DFT-HSE06 run on (010)-oriented CrPd2Au6 surface (C2/m), 7.9 Å thick layer (remark: not the ground state; doubtful: it includes the strain energy of another functional's geometry) finished: surface energy per unit area = 1.15 J m⁻²
DFT-HSE06 run on (100)-oriented BaCaAsF surface (P4/nmm), 9.4 Å thick layer finished: surface energy per unit area = 0.54 J m⁻²
DFT-HSE06 run on CaScPt2Al (I-4m2), (100) surface, 6.2 Å film (remark: doubtful: it includes the strain energy of another functional's geometry) finished: surface energy per unit area = 1.17 J m⁻²
SevenNet-0 (machine-learned potential) run on beta-PtO2 (Pnnm), (001) surface, 4.7 Å film finished: surface energy per unit area = 1.68 J m⁻²
DFT-r2SCAN run on (110)-oriented TiW4 surface (I4/m), 14.9 Å thick layer finished: surface energy per unit area = 3.99 J m⁻²
DFT-PBEsol run on (010)-oriented In3GaP3Sb surface (Amm2), 12.5 Å thick layer finished: surface energy per unit area = 0.72 J m⁻²
optB88-vdW run on (010)-oriented Sr2Ag2Ga surface (C2/c), 12.1 Å thick layer (remark: doubtful: it includes the strain energy of another functional's geometry) finished: surface energy per unit area = 0.96 J m⁻²
DFT-r2SCAN run on Nb5W4Mo (P4/mmm), (110) surface, 4.5 Å film finished: surface energy per unit area = 2.88 J m⁻²
DFT-PBEsol run on (110)-oriented rock-salt PuTe surface, 4.3 Å thick layer finished: surface energy per unit area = 0.85 J m⁻²
rMS-RPBEl run on (10-10)-oriented Pd6Ge2As surface (P-62m), 17.8 Å thick layer (remark: doubtful: it includes the strain energy of another functional's geometry) finished: surface energy per unit area = 1.30 J m⁻²
BEEF-vdW run on Sc2GeSe (R-3m), (10-10) surface, 4.4 Å film (remark: doubtful: it includes the strain energy of another functional's geometry) finished: surface energy per unit area = 1.01 J m⁻²
DFT-PBEsol run on (010)-oriented BeZnSe2 surface (Pmc2_1), 19.8 Å thick layer finished: surface energy per unit area = 0.45 J m⁻²